Simulation summary

With r2SCAN, we obtain for a neutral Ag vacancy (next to 12 Ag) in Ag3In (P-3m1) (36-atom cell) an avg. 1NN radial relaxation around the defect (+ outward, − inward) of -0.034 Å and a largest displacement of a host atom of 0.065 Å.
Calculations on neutral Si(C) in rhombohedral silicon carbide (R3m) ((111)-oriented, in-plane biaxial strain of +2%, supercell size 54 atoms) with PBEsol yield an avg. 1NN radial relaxation around the defect (+ outward, − inward) of 0.255 Å and a largest displacement of a host atom of 0.270 Å.
With PBEsol, we obtain for neutral K(Cs) in tetragonal CsKH₂F₄ (I422) ((001)-oriented, in-plane biaxial strain of -1.5%, supercell size 32 atoms) an avg. 1NN radial relaxation around the defect (+ outward, − inward) of -0.152 Å and a largest displacement of a host atom of 0.177 Å.
With PBEsol, we obtain for neutral V(N) (site 2 of 2) in hexagonal Nb₅C₂N₃ (P6̄m2) (40 atoms/cell) an avg. 1NN radial relaxation around the defect (+ outward, − inward) of 0.024 Å and a largest displacement of a host atom of 0.024 Å.
With PBEsol, we obtain for a neutral O vacancy (next to 3 In and 1 Zn) in InGaZnO4 (R3m) (28-atom cell) an avg. 1NN radial relaxation around the defect (+ outward, − inward) of -0.097 Å and a largest displacement of a host atom of 0.271 Å.
With PBEsol, we obtain for neutral V(Si) in hexagonal Ti₂SiGe (P6̄m2) (36 atoms/cell) an avg. 1NN radial relaxation around the defect (+ outward, − inward) of -0.164 Å and a largest displacement of a host atom of 0.207 Å.
Calculations on neutral V(O) (site 2 of 3) in orthorhombic ZrTi₃O₈ (C222) (36 atoms/cell) with PBE yield an avg. 1NN radial relaxation around the defect (+ outward, − inward) of 0.250 Å and a largest displacement of a host atom of 0.291 Å.
Calculations on neutral V(N) (next to 3 Si) in hexagonal Ge₃Si₃N₈ (P6̄) (28 atoms/cell) with PBE yield an avg. 1NN radial relaxation around the defect (+ outward, − inward) of -0.070 Å and a largest displacement of a host atom of 0.074 Å.
Calculations on a neutral Cl-on-P antisite in Cs4PCl (Pmc21) (24-atom cell) with PBE yield an avg. 1NN radial relaxation around the defect (+ outward, − inward) of 0.107 Å and a largest displacement of a host atom of 0.801 Å.
Calculations on neutral Sn(C) (next to 4 Si) in tetragonal SnSi₄C₅ (I4̄) (40 atoms/cell) with r2SCAN yield an avg. 1NN radial relaxation around the defect (+ outward, − inward) of 0.387 Å and a largest displacement of a host atom of 0.389 Å.
With PBE, we obtain for neutral V(O) (site 8 of 8) in orthorhombic Hf₂ZrTiO₈ (Pmm2) (24 atoms/cell) an avg. 1NN radial relaxation around the defect (+ outward, − inward) of 0.011 Å and a largest displacement of a host atom of 0.051 Å.
With PBEsol, we obtain for neutral V(Sb) in cubic In₄Sb₃As (P4̄3m) (32 atoms/cell) an avg. 1NN radial relaxation around the defect (+ outward, − inward) of -0.534 Å and a largest displacement of a host atom of 0.582 Å.